DFT results

formula; symmetry; functional; magnetic moment [μB per atom]
Li3Ni3VO8; R-3m; PBE+U; 0.27